MACE-MPA-0+D3(BJ) (machine-learned potential) run on scandium aluminum gallium nitride ScAl2Ga2N5 (I-4m2, no. 119) finished: lowest optical phonon frequency at Γ (imaginary shown as negative) = 121.2 cm^-1
rev-vdW-DF2 run on As2STe2 (P2/m, no. 10) finished: lowest optical phonon frequency at Γ (imaginary shown as negative) = -110.5 cm^-1
SOGGA run on lithium indium gallium selenide Li2InGaSe4 (I-42m, no. 121) finished: lowest optical phonon frequency at Γ (imaginary shown as negative) = 46.15 cm^-1
MACE-MPA-0 (machine-learned potential) run on Sc-Co-Ru compound Sc10CoRu (P-1, no. 2) finished: lowest optical phonon frequency at Γ (imaginary shown as negative) = 96.37 cm^-1
MACE-MPA-0+D3(BJ) (machine-learned potential) run on HfZrTiSiS8 (I-4, no. 82) finished: lowest optical phonon frequency at Γ (imaginary shown as negative) = -76.73 cm^-1
DFT (PBEsol) run on nickel gallium tin antimonide Ni4GaSn2Sb (I4/mmm, no. 139) finished: lowest optical phonon frequency at Γ (imaginary shown as negative) = -131.4 cm^-1
DFT (PBEsol) run on GaAl4P4As (I-4, no. 82) finished: lowest optical phonon frequency at Γ (imaginary shown as negative) = 120.6 cm^-1, mean clamped-ion dielectric constant = 9.019, direction-averaged n(0) = 3.003
SevenNet-0 (machine-learned potential) run on Nb2Cr2CN2 (Imm2, no. 44) finished: lowest optical phonon frequency at Γ (imaginary shown as negative) = 64.32 cm^-1
HSE06 hybrid DFT run on tetragonal calcium titanate perovskite, +0.75% strain applied along the [110] axis finished: lowest optical phonon frequency at Γ (imaginary shown as negative) = -111.6 cm^-1
SevenNet-0 (machine-learned potential) run on Ge5Si8C (R3m, no. 160) finished: lowest optical phonon frequency at Γ (imaginary shown as negative) = 44.99 cm^-1
PET-OMat-S (machine-learned potential) run on CaPdGa4 (Cmcm) finished: lowest optical phonon frequency at Γ (imaginary shown as negative) = 52.00 cm^-1
SevenNet-0+D3(BJ) (machine-learned potential) run on C6H6In2F2O4 (P-1, no. 2) finished: lowest optical phonon frequency at Γ (imaginary shown as negative) = 57.45 cm^-1
DFT (PBEsol) run on V4InC2As (P-6m2, no. 187) finished: lowest optical phonon frequency at Γ (imaginary shown as negative) = 79.56 cm^-1
DFT (PBEsol) run on La2Ni2SnSiP2 (P4mm) finished: lowest optical phonon frequency at Γ (imaginary shown as negative) = 54.37 cm^-1
HSE06+D3(BJ) run on C10H16N2O3S4 (C2/c, no. 15) finished: lowest optical phonon frequency at Γ (imaginary shown as negative) = 22.85 cm^-1
DFT (PBEsol) run on Cr-Ni compound Cr3Ni (Pm-3n, no. 223) finished: lowest optical phonon frequency at Γ (imaginary shown as negative) = 165.7 cm^-1, reflectance R at λ = 589 nm = 71.36 %, n(589 nm) = 3.380, extinction coefficient at 589 nm = 5.294, n(193 nm) = 0.901, extinction coefficient at 193 nm = 2.338
r²SCAN+D3(BJ) run on C6H3I3 (P212121, no. 19) finished: lowest optical phonon frequency at Γ (imaginary shown as negative) = 17.61 cm^-1
MACE-MPA-0 (machine-learned potential) run on Fe-Mn-Pt compound FeMn2Pt3 (P3m1, no. 156) (remark: not the ground state) finished: lowest optical phonon frequency at Γ (imaginary shown as negative) = 39.08 cm^-1
PET-OMAD-S (machine-learned potential) run on Nb3TiC2Sn2 (P3m1, no. 156) finished: lowest optical phonon frequency at Γ (imaginary shown as negative) = 72.51 cm^-1
SevenNet-0 (machine-learned potential) run on Cu8Ag3 (C2/m) finished: lowest optical phonon frequency at Γ (imaginary shown as negative) = 57.89 cm^-1
r²SCAN+D3(BJ) run on C5H5Br5 (P21/c, no. 14) finished: lowest optical phonon frequency at Γ (imaginary shown as negative) = 23.28 cm^-1
PET-OMat-S (machine-learned potential) run on Ir-Co-Ni compound IrCo4Ni2 (R3m, no. 160) finished: lowest optical phonon frequency at Γ (imaginary shown as negative) = 57.18 cm^-1
PET-OMat-S+D3(BJ) (machine-learned potential) run on BiSbSeTe2 (R3m, no. 160) finished: lowest optical phonon frequency at Γ (imaginary shown as negative) = 19.19 cm^-1
DFT (PBEsol) run on UIrGa5 (P4/mmm), +1% uniaxial strain along [100] finished: lowest optical phonon frequency at Γ (imaginary shown as negative) = 100.3 cm^-1